First-principles data

According to PET-OMat-S+D3(BJ) (machine-learned potential), In2GaSb3 (I-4m2, tetragonal) has a c44 of 28.62 GPa, a Poisson's ratio (Hill) of 0.299, an estimated Vickers hardness (empirical correlation) of 3.100 GPa, a polycrystalline P-wave velocity of 3.581 km/s, an aggregate shear-wave velocity V_S of 1.916 km/s and an elastic Debye temperature θ_D of 198.8 K. According to DFT (PBEsol), InGaN2 (Cm, monoclinic) (+3% uniaxial strain along [001], other dimensions held) has an avg. NN distance r_NN of 2.015 Å, a shortest N–X distance (X in the first shell) of 1.941 Å and a maximum distance from N to its first-shell neighbors of 2.200 Å. At the MACE-MPA-0+D3(BJ) (machine-learned potential) level, zinc-blende CdSe (F-43m) shows a compression modulus of 44 GPa. Measurements on CdSe (P63mc) find a bulk modulus of 53 GPa. According to DFT (PBEsol), TiCoCu2Al8 (P422, tetragonal) has a density of states N(E) averaged over approximately E_F ± 0.4 eV of 0.467 states/eV per atom.